Simulation summary

| compound | theory | remark | result |
|---|---|---|---|
| non-crystalline Si–Ca–B–O–N (15.9 at.% Si, 14.7 at.% Ca, 11.3 at.% B, 47 at.% O and 11 at.% N) | r²SCAN+rVV10 | a learned potential made the glass | mean bond length 1.983 Å; formation energy -2.66 eV/atom |
| non-crystalline Sn19.2Zr9.6In5.5O65.8 | r²SCAN+rVV10 | a learned potential made the glass | density 6.241 g/cm³; Young's modulus 121 GPa; mean coordination of the cations 6.02; mean bond length 2.101 Å; formation energy -2.28 eV/atom |
| non-crystalline Sn23.9Ga7.6Zn4.7O63.8 | r²SCAN with HSE06's shift | a learned potential made the glass | refractive index at 633 nm 2.052 |
| non-crystalline Al20.2Hf12.3Nb3.6O63.9 | DFT (r2SCAN) | a learned potential made the glass | static dielectric constant 13.8 |
| non-crystalline C:H (79 at.% C and 21 at.% H, 1.990 g/cc) | r²SCAN+rVV10 | a learned potential made the glass | Young's modulus 180 GPa; mean coordination 3.17; mean bond length 1.439 Å; formation energy 0.363 eV/atom; pressure 3.1 GPa |
| amorphous Zr53Al36Ta11 oxide | DFT (r2SCAN) | a learned potential made the glass | static dielectric constant 18.2 |
| amorphous Nb68Si32 oxide | r²SCAN with HSE06's shift | a learned potential made the glass | computed Tauc gap 4.38 eV; refractive index at 633 nm 1.935 |
| non-crystalline Hf–Si–O–N (32.1 at.% Hf, 3.2 at.% Si, 53.1 at.% O and 11.7 at.% N) | DFT (r2SCAN) | a learned potential made the glass | static dielectric constant 18.7 |
| non-crystalline BN:H (48 at.% B, 10 at.% N and 42 at.% H, 2.148 g/cc) | r²SCAN+rVV10 | a learned potential made the glass | Young's modulus 246 GPa; mean coordination 5.51; mean bond length 1.707 Å; formation energy -0.0439 eV/atom; pressure 24 GPa |
| non-crystalline SiC0.299 (2.181 g/cc) | r²SCAN+rVV10 | a learned potential made the glass | Young's modulus 114 GPa; mean bond length 2.181 Å; formation energy 0.326 eV/atom; pressure -5.5 GPa |
| non-crystalline GeTe (atomic ratio Ge:Te = 29:71) | r²SCAN with HSE06's shift | a learned potential made the glass; this method failed a lab check: Tauc gap, between like materials | computed Tauc gap 0.508 eV |
| non-crystalline Al–Si–O–N (34.6 at.% Al, 8.7 at.% Si, 31.8 at.% O and 25 at.% N) | r²SCAN with HSE06's shift | a learned potential made the glass | computed Tauc gap 4.64 eV; refractive index at 633 nm 1.862 |
| amorphous Ge23In5Te72 | r²SCAN+rVV10 | a learned potential made the glass | density 5.450 g/cm³; Young's modulus 19.7 GPa; mean coordination 2.72; mean bond length 2.719 Å; formation energy 0.0192 eV/atom |
| non-crystalline Si–B–O–N (20.8 at.% Si, 16.4 at.% B, 55.9 at.% O and 6.9 at.% N) | r²SCAN with HSE06's shift | a learned potential made the glass | computed Tauc gap 5.86 eV; refractive index at 633 nm 1.495 |
| non-crystalline Zr–Al–Hf–Y–O–N (17.5 at.% Zr, 11.5 at.% Al, 4.1 at.% Hf, 4.1 at.% Y, 55.3 at.% O and 7.5 at.% N) | r²SCAN+rVV10 | a learned potential made the glass | density 5.421 g/cm³; Young's modulus 135 GPa; mean coordination of the cations 5.78; mean bond length 2.082 Å; formation energy -3.30 eV/atom |
| non-crystalline Al15.4Si15.4Ba7.7O61.5 | DFT (r2SCAN) | a learned potential made the glass | static dielectric constant 7.64 |
| amorphous Al50Ti50 oxide | r²SCAN+rVV10 | a learned potential made the glass | density 3.682 g/cm³; Young's modulus 150 GPa; mean coordination of the cations 5.30; mean bond length 1.895 Å; formation energy -3.26 eV/atom |
| amorphous Si50Ti22Ge18K10 oxide | DFT (r2SCAN) | a learned potential made the glass | static dielectric constant 6.34 |
| non-crystalline SiAsSe (atomic ratio Si:As:Se = 21:46:33) | r²SCAN+rVV10 | a learned potential made the glass | density 3.943 g/cm³; Young's modulus 20.2 GPa; mean coordination 2.88; mean bond length 2.393 Å; formation energy -0.113 eV/atom |
| a-Ga16In15Ge30Se39 | r²SCAN+rVV10 | a learned potential made the glass | density 5.264 g/cm³; Young's modulus 46.4 GPa; mean coordination 3.43; mean bond length 2.566 Å; formation energy -0.290 eV/atom |
| amorphous Hf57Al43 oxynitride with 21% N | DFT (r2SCAN) | a learned potential made the glass | static dielectric constant 17.4 |
| non-crystalline Hf18.5Al17.8O63.7 | DFT (r2SCAN) | a learned potential made the glass | static dielectric constant 15.3 |
| non-crystalline La16.4Zr13.1Al7.9O62.6 | r²SCAN with HSE06's shift | a learned potential made the glass | computed Tauc gap 5.34 eV; refractive index at 633 nm 2.037 |
| non-crystalline GeAsTe (atomic ratio Ge:As:Te = 20:36:44) | r²SCAN with HSE06's shift | a learned potential made the glass; this method failed a lab check: Tauc gap, between like materials | computed Tauc gap 0.603 eV |
| non-crystalline Ta23.8La4Al2.7O69.5 | r²SCAN with HSE06's shift | a learned potential made the glass | computed Tauc gap 4.80 eV; refractive index at 633 nm 2.032 |
| non-crystalline Zr27.9Al4.5Sc2.1O65.6 | DFT (r2SCAN) | a learned potential made the glass | static dielectric constant 21.0 |
| non-crystalline Bi25.3Pb18.3O56.3 | r²SCAN+rVV10 | a learned potential made the glass | density 8.372 g/cm³; Young's modulus 30.5 GPa; mean coordination of the cations 4.47; mean bond length 2.287 Å; formation energy -1.23 eV/atom |
| non-crystalline GeAsSe (atomic ratio Ge:As:Se = 7:16:77) | r²SCAN+rVV10 | a learned potential made the glass | density 4.283 g/cm³; Young's modulus 13.8 GPa; mean coordination 2.31; mean bond length 2.394 Å; formation energy -0.0195 eV/atom |
| a-CoFeB (atomic ratio Co:Fe:B = 69:20:11) | DFT (r2SCAN) | a learned potential made the glass | density 8.336 g/cm³; mean coordination 12.5; mean bond length 2.473 Å; formation energy 0.0519 eV/atom |
| non-crystalline SiCN:H (46 at.% Si, 18 at.% C, 8 at.% N and 28 at.% H, 2.464 g/cc) | r²SCAN with HSE06's shift | a learned potential made the glass; this method failed a lab check: refractive index | refractive index at 633 nm 2.961 |
| non-crystalline Ta12.2Zr11.9Hf7.2O68.7 | r²SCAN+rVV10 | a learned potential made the glass | density 7.321 g/cm³; Young's modulus 116 GPa; mean coordination of the cations 6.20; mean bond length 2.066 Å; formation energy -3.40 eV/atom |
| non-crystalline Si–Al–O–N (34.7 at.% Si, 2.6 at.% Al, 41.4 at.% O and 21.3 at.% N) | r²SCAN+rVV10 | a learned potential made the glass | density 2.589 g/cm³; Young's modulus 130 GPa; mean coordination of the cations 3.96; mean bond length 1.681 Å; formation energy -2.22 eV/atom |